Calculated properties

Compound  Method  Theoretical E_g [eV]  experiment
chalcopyrite zinc tin phosphide  HSE06, corrected for spin-orbit coupling  1.66  band gap 1.45 eV (298 K)